Calculated properties

Task: estimate the PBE+U result for MgNiCr2O8 in C2/m (remark: doubtful: it includes the strain energy of another functional's geometry).
Answer: formation energy referenced to the Cmcm phases of MgCrO4 and NiCrO4 -0.120 meV per atom